First-principles data

reaction Rh(acac)(CO)2* + H* → Rh(CO)2* + Hacac* on Rh(100), Hacac: acetylacetone (enol), acac: acetylacetonate / RPBE//rev-vdW-DF2 (remark: this method puts whole depositions too far uphill) / energy of reaction with all species adsorbed separately -0.11 eV